Simulation summary

1. aminated monoclinic HfO2(001), with 3.8 bridging NH2 and 3.8 bridging OH per nm², reaction N-H* + SiMe3(NMe2) → N-SiMe3* + HNMe2 (first ligand exchange), 1.06 nm² supercell: ωB97M-V//r²SCAN+rVV10 (remark: not checked against measurements) adsorption energy before reaction (negative if bound) -0.78 eV, reaction energy (from the separated reactants to the separated products) -0.34 eV, reaction energy (from the separated reactants to the adsorbed products, before desorption) -0.77 eV, desorption energy of the gaseous product 0.43 eV
2. H-covered (0001) face of 4H-SiC, reaction CH3(g) + H* → CH4(g) (abstraction by a radical) at a surface Si atom, 0.98 nm² supercell: ωB97M-V//r²SCAN+rVV10 with a CCSD(T) cluster correction (remark: not checked against measurements) adsorption energy before reaction (negative if bound) -0.10 eV, reaction energy (from the separated reactants to the separated products) -0.72 eV, reaction energy (from the separated reactants to the adsorbed products, before desorption) -0.82 eV, desorption energy of the gaseous product 0.11 eV
3. a-Si3N4 slab carrying 4.3 F and 4.3 NH per nm² of surface, etch step (*N)SiF3 + COF2(g) → *N(COF) + SiF4(g) (COF2 breaking the last Si-N back bond; once the site has reacted with 2 HF), Si site, reactant r(Si-F) = 1.57, 1.58, 1.58 Å and r(Si-N) = 1.67 Å, rupture of the 1.67 Å bond, A_cell = 1.16 nm²: rev-vdW-DF2//r²SCAN+rVV10 (remark: not checked against measurements; one patch of a glass that a learned potential made; one site of one small amorphous model; the surface is metastable, as it has a lower form) adsorption energy before reaction (negative if bound) -0.42 eV, reaction energy (from the separated reactants to the separated products, at the best site found) -1.00 eV
4. chlorine-passivated Si(100)-2×1 surface with one chlorine atom on each dimer atom, etch step (*Si)2(*SiCl)SnCl + Cl2(g) → (*Si)(*SiCl)SnCl2 + *SiCl (Cl2 breaking the Sn-Si back bond; Sn in place of the reacting Si atom), cell area 1.18 nm²: RPBE//r²SCAN+rVV10 (remark: not checked against measurements) adsorption energy before reaction (negative if bound) 0.09 eV, reaction energy (from the separated reactants to the product) -0.29 eV
5. amorphous SiO2 slab terminated with OH at an areal density of 4.1 nm⁻², etch step (*O)SiF3 + H2(g) → *OH + SiHF3(g) (H2 breaking the last Si-O back bond; once the site has reacted with 2 HF), Si site, reactant r(Si-F) = 1.56, 1.57, 1.57 Å and r(Si-O) = 1.60 Å, rupture of the 1.60 Å bond, A_cell = 1.45 nm²: HSE06-D3(BJ)//r²SCAN+rVV10 (remark: not checked against measurements; one patch of a glass that a learned potential made; one site of one small amorphous model; the surface is metastable, as it has a lower form) adsorption energy before reaction (negative if bound) -0.10 eV, reaction energy (from the separated reactants to the separated products) 1.20 eV, reaction energy (from the separated reactants to the separated products, at the best site found) 1.02 eV, reaction energy (from the separated reactants to the adsorbed products, before desorption) 0.77 eV
6. hydrogen-passivated Ge(100)-2×1 surface with one hydrogen atom on each dimer atom, etch step (*Ge)2(*GeH)GeF + HF(g) → (*Ge)2GeF2 + *GeH2 (HF breaking the Ge-Ge dimer bond), cell area 1.28 nm²: r²SCAN+rVV10 (remark: not checked against measurements) adsorption energy before reaction (negative if bound) -0.49 eV, reaction energy (from the separated reactants to the product) -0.66 eV
7. Si0.5Ge0.5(100)-2×1 with one H saturating the dangling bond of each dimer atom, etch step (*Ge)(*GeH)(*Si)SiH + HCl(g) → (*Ge)(*GeH)SiHCl + *SiH (HCl breaking the Si-Si back bond), initial coordination shell of Si: H at 1.49 Å, Si at 2.36 Å, two Ge at 2.40 and 2.45 Å, rupture of the 2.36 Å bond, supercell area 1.22 nm²: RPBE//r²SCAN+rVV10 (remark: not checked against measurements; one random arrangement of the alloy) adsorption energy before reaction (negative if bound) 0.12 eV, reaction energy (from the separated reactants to the product) 0.09 eV
8. H-terminated Si0.75Ge0.25(001)-(2×1), pseudomorphically strained to Si (−1.0%), reaction Si3H8(g) + H* → SiH3* + Si2H6(g) (exchange with a surface group; the molecule's Si atom gives one of its own H atoms to the leaving group, and takes the surface's) at a surface Si atom, 2.36 nm² supercell: rev-vdW-DF2//r²SCAN+rVV10 (remark: not checked against measurements; one random arrangement of the alloy) adsorption energy before reaction (negative if bound) -0.44 eV, reaction energy (from the separated reactants to the separated products) -0.26 eV, reaction energy (from the separated reactants to the adsorbed products, before desorption) -0.51 eV, desorption energy of the gaseous product 0.25 eV
9. AlN(0001) with H background coverage around the reaction site, reaction NH3(g) + Cl* → NH2* + HCl(g) (exchange with a surface group; the molecule's H atom bonds to the surface group's Cl atom, and the rest of the molecule stays on the surface) at a surface Al atom, θ_H = 0.75 ML, neighbouring Al site occupied by H, cell area 1.00 nm²: r²SCAN+rVV10 (remark: not checked against measurements) adsorption energy before reaction (negative if bound) -2.80 eV, reaction energy (from the separated reactants to the separated products) 0.08 eV
10. hydroxylated rutile SnO2(110), with 4.7 terminal OH and 4.7 bridging OH per nm², reaction O-H* + GaEt3 → O-GaEt2* + C2H6 (first ligand exchange), 1.29 nm² cell: RPBE//r²SCAN+rVV10 (remark: not checked against measurements; sensitive to the slab's thickness) adsorption energy before reaction (negative if bound) 0.40 eV